Simulation summary

Task: estimate the AM05 result for CoCu5 in Cmmm (using the PdCu5 cell parameters).
Answer: near-Fermi-level density of states (DOS, window half-width ≈ 0.2 eV) 0.910 states/eV per atom, spin polarization near the Fermi level -67.67 % and maximum local spin moment 1.402 Bohr magnetons

Task: estimate the HSE06 result for LaFe2Si2 in I4/mmm.
Answer: volume 16 A^3/atom

Q: What does r²SCAN give for Ba2Ni2In in R-3m (at a pressure of 4 GPa)?
A: The volume is 28 A^3/atom.

Task: estimate the LDA result for trigonal BaSi2 in P-3m1 (+3.6% shear strain between [0001] and [1-100]).
Answer: near-Fermi-level density of states (DOS, window half-width ≈ 0.2 eV) 0.372 states/eV per atom, Fermi-surface average of v_F 5.739 10⁵ m/s, E_strained − E_unstrained 5.394 meV/atom and shear stress 1.998 GPa

Q: What does PET-MAD-S 1.6 (machine-learned potential) give for La6As2PSb3 in C2/m?
A: The volume is 32 A^3/atom.

Task: estimate the r²SCAN result for V6B3C in Amm2.
Answer: near-Fermi-level density of states (DOS, window half-width ≈ 0.2 eV) 0.295 states/eV per atom

Q: What does r²SCAN give for Ga2AlBP4 in R3m (-1.5% biaxial strain in the (11-20) plane)?
A: The lattice strain perpendicular to the (11-20) planes is 0.939 %.

Task: estimate the r²SCAN result for La2PtZn in Amm2.
Answer: ρ(300 K) 72 μΩ cm

Q: What does HSE06 give for TiAl3-type Pd3In in I4/mmm (+0.75% uniaxial strain along [110])?
A: The calculated E_gap is 0.0 eV.

Task: estimate the B3LYP result for SnSi2 in I-4m2 ((001)-plane biaxial strain: -2%).
Answer: calculated E_gap 1.5 eV

Task: estimate the r²SCAN result for ScZrN in P-6m2 (remark: without LO-TO splitting).
Answer: highest optical phonon frequency at Γ 540 cm⁻¹

Task: estimate the r²SCAN result for Hg2Ge2Bi3As in C2 (remark: without LO-TO splitting).
Answer: highest optical phonon frequency at Γ 221 cm⁻¹

Q: What does GGA-PBEsol give for Ga3AlN3P in R3m ((0001)-plane biaxial strain: -1%)?
A: The volume is 13 A^3/atom.

Q: What does MACE-MPA-0+D3(BJ) (machine-learned potential) give for InGaAl3P5 in Imm2?
A: The Debye temperature from elastic constants is 420.4 K.

Q: What does PBEsol+D3 give for SrGaAlTe4 in P4/nbm?
A: The electron effective mass m* is 0.16 mₑ.

Q: What does r²SCAN give for GaInAsBi in P3m1 (using the GaInAsSb cell parameters)?
A: The lowest zone-centre optic mode frequency (negative when imaginary) is 16.78 cm⁻¹.

Task: estimate the MACE-MPA-0 (machine-learned potential) result for Na2TiTeO6 in R3 ((0001)-plane biaxial strain: -0.8%).
Answer: lowest zone-centre optic mode frequency (negative when imaginary) 140.5 cm⁻¹

Task: estimate the TPSSh result for Na2SnGeTe4 in Fmm2.
Answer: calculated E_gap 0.9 eV

Task: estimate the AM05 result for MgCo5 in P-62m.
Answer: near-Fermi-level density of states (DOS, window half-width ≈ 0.2 eV) 1.033 states/eV per atom, spin polarization near the Fermi level -66.03 % and maximum local spin moment 1.490 Bohr magnetons

Q: What does GGA-PBEsol give for Rb2SrCd2S4 in C2/m (+1% biaxial strain in the (001) plane) (remark: without LO-TO splitting)?
A: The highest optical phonon frequency at Γ is 290 cm⁻¹.

Task: estimate the MS-B86bl result for HfTi2Au in P4/mmm.
Answer: volume 18 A^3/atom

Q: What does GGA-PBEsol give for Rh3Cu6InSn2 in C2/m?
A: The volume is 14 A^3/atom.

Q: What does DD-RSH-CAM give for ScInN2 in R-3m ((0001)-plane biaxial strain: +1.6%)?
A: The calculated E_gap is 3.0 eV.

Q: What does rMS-RPBEl give for Sn2GeSi9 in P3m1?
A: The near-Fermi-level density of states (DOS, window half-width ≈ 0.4 eV) is 0.102 states/eV per atom.

Q: What does optB88-vdW give for AgPtCuAl in Pmmm?
A: The formation energy from the elements is -0.4 eV per atom.

Q: What does LDA give for WPt2Al in P4/mmm?
A: The calculated E_gap is 0.0 eV.

Task: estimate the mBEEF result for Ga2TeS in R3m (remark: doubtful: it includes the strain energy of another functional's geometry).
Answer: formation energy from the elements -0.5 eV per atom

Task: estimate the PET-OMat-S (machine-learned potential) result for PbZnSn2Sb4 in I-4 (at a pressure of 4.5 GPa).
Answer: volume 33 A^3/atom

Q: What does r²SCAN give for Ga2Ge2O7 in C2/m?
A: The volume is 11 A^3/atom.

Q: What does optB88-vdW give for Hg4S2SeTe in I-4?
A: The formation energy from the elements is -0.1 eV per atom.

Task: estimate the HSE06 result for TaAu in P4/mmm.
Answer: formation energy from the elements 0.0 eV per atom

Q: What does PET-OMat-S+D3(BJ) (machine-learned potential) give for Ca2NbN3 in C2/c?
A: The lowest zone-centre optic mode frequency (negative when imaginary) is 64.65 cm⁻¹.